1. cubic Bi3Sr4 (space group I-43d), (110)-oriented surface: DFT-PBEsol γ_surf 0.61 J m⁻²